Co₃Ti₃Ge₂Si [P-62m], -3% biaxial strain parallel to (0001) by MACE-MPA-0 (machine-learned potential) -> energy difference ΔE with respect to the unstrained lattice 13.86 meV atom⁻¹, ⟨σ∥⟩ (tension positive) -6.248 GPa